formula, symmetry, case, theory, remark, result
beta-Si3N4, P63/m, "O on N's site, on the N site with 3 Si neighbours at a mean 1.73 Å, net spin 0 μB at charge +1 and 1 μB at charge 0", HISS, one charge is never the lowest (negative U), "offset ΔQ of the potential energy curve minima for charge states +1 and 0 6.03 amu^½ Å; max. atomic displacement, +1/0 1.07 Å"
monoclinic hafnium dioxide, #14, "interstitial molybdenum atom (Mo_i), total magnetic moment 1 μB for q = -1 and 0 μB for q = -2", r2SCAN meta-GGA, -, "offset ΔQ of the potential energy curve minima for charge states -1 and -2 5.30 amu^½ Å; max. atomic displacement, -1/-2 0.28 Å"